compound & space group & theory & theoretical band gap [eV] \\
\hline
MnW7S16 & P-6m2 & HSE06+D3 & 0.00 \\